r2SCAN+rVV10 with HSE06 band edges gives C12H12CdCl2N2O2 (P-1) (remark: only lower bounds) a p type limit above valence band of 1.93 eV.
r2SCAN with HSE06 band edges predicts that monoclinic Y2O3 (C2/m) has a p type limit above valence band of 1.07 eV.
r2SCAN with HSE06 band edges predicts that Ba₂BiSbO₆ (#148) has a p type limit above valence band of 0.17 eV and a n type limit below conduction band of 0.90 eV.
r2SCAN+rVV10 with HSE06 band edges gives Cd₂Ge₂As₃P (#5) a p type limit above valence band of -0.26 eV and a n type limit below conduction band of -0.33 eV.
r2SCAN with HSE06 band edges predicts that Cu2ZnSiSe2S2 (C2) has a p type limit above valence band of 0.17 eV and a n type limit below conduction band of 1.27 eV.
r2SCAN with HSE06 band edges gives KLYF (KLiYF₅) (#14) (remark: only lower bounds) a p type limit above valence band of 0.72 eV and a n type limit below conduction band of 1.04 eV.
r2SCAN with HSE06 band edges gives wurtzite indium nitride (#186) a p type limit above valence band of 0.07 eV and a n type limit below conduction band of -2.86 eV.
r2SCAN+rVV10 with HSE06 band edges gives Ba₂OTe (#129) a p type limit above valence band of 0.22 eV and a n type limit below conduction band of -1.08 eV.
r2SCAN+rVV10 with HSE06 band edges gives sulvanite-type copper tantalum telluride a p type limit above valence band of -0.28 eV and a n type limit below conduction band of 0.25 eV.
r2SCAN with HSE06 band edges predicts that half-Heusler TiPtGe has a p type limit above valence band of -0.29 eV and a n type limit below conduction band of 0.02 eV.
r2SCAN with HSE06 band edges gives chernovite-(Y) (yttrium arsenate) (remark: only lower bounds) a p type limit above valence band of 0.86 eV and a n type limit below conduction band of 0.56 eV.
r2SCAN+rVV10 with HSE06 band edges gives C₁₆H₁₇N₃O₄ (#2) (remark: Its two limits cross in one growth, so at every Fermi level some native defect's formation energy is below zero, and by these energies the crystal would disorder or decompose in that growth) a p type limit above valence band of 2.00 eV and a n type limit below conduction band of 3.09 eV.
r2SCAN with HSE06 band edges predicts that zinc hexafluorotitanate (ZnTiF₆) (#148) (remark: only lower bounds) has a p type limit above valence band of 0.99 eV.
r2SCAN+rVV10 with HSE06 band edges predicts that Cu₂CdSiTe₂Se₂ (#42) has a p type limit above valence band of -0.10 eV and a n type limit below conduction band of 0.63 eV.
r2SCAN+rVV10 with HSE06 band edges predicts that CdAlAsSe (#160) has a p type limit above valence band of 0.61 eV and a n type limit below conduction band of 0.12 eV.
r2SCAN+rVV10 with HSE06 band edges gives C₉H₂₁P (#2) a p type limit above valence band of 1.03 eV and a n type limit below conduction band of 0.60 eV.
r2SCAN with HSE06 band edges predicts that BiSnSbO₆ (#163) has a p type limit above valence band of 1.58 eV and a n type limit below conduction band of 0.74 eV.
r2SCAN with HSE06 band edges gives Cu2CdGeTeS3 (Cm) a p type limit above valence band of 0.13 eV and a n type limit below conduction band of 0.45 eV.
r2SCAN with HSE06 band edges gives klebelsbergite (Sb₄O₄(SO₄)(OH)₂) a p type limit above valence band of 1.39 eV and a n type limit below conduction band of 2.24 eV.
r2SCAN with HSE06 band edges predicts that Sc₃InS₆ (#146) has a p type limit above valence band of 0.72 eV and a n type limit below conduction band of 0.09 eV.
r2SCAN with HSE06 band edges predicts that Ge(SO₃)₂ (#14) (remark: only lower bounds) has a p type limit above valence band of 0.77 eV and a n type limit below conduction band of 0.64 eV.
r2SCAN with HSE06 band edges gives antifluorite Mg2Sn (Fm-3m) a p type limit above valence band of -0.56 eV and a n type limit below conduction band of -0.61 eV.
r2SCAN+rVV10 with HSE06 band edges predicts that CsAgHfTe3 (P21/m) (remark: only lower bounds) has a p type limit above valence band of -0.78 eV and a n type limit below conduction band of -0.12 eV.
r2SCAN+rVV10 with HSE06 band edges predicts that 2H-molybdenum disulfide has a p type limit above valence band of -1.69 eV and a n type limit below conduction band of -1.05 eV.